Calculations on ScIn(BO3)2 (R-3) with r²SCAN yield a pressure derivative of the highest mode frequency of 4.9 cm-1/GPa, a γ_i of the highest-frequency mode of 0.67, a minimum mode Grüneisen parameter γ_min (ω ≥ 50 cm-1) of -0.51 and a bulk modulus of 168 GPa.
With r²SCAN, we obtain for skutterudite Ge12LaPt4 a ħω_max of 29 meV.
Calculations on BaPtAs (P213) with r2SCAN+rVV10 yield an rms vibrational amplitude of barium along a single axis at T = 0 K of 0.040 angstrom, an rms vibrational amplitude of platinum along a single axis at T = 0 K of 0.035 angstrom and an rms vibrational amplitude of arsenic along a single axis at T = 0 K of 0.042 angstrom.
Calculations on the O 1s photoelectron line of inverse perovskite Ca3OSn with HSE yield an electron binding energy with the valence band edge E_v taken as zero of 529.64 eV.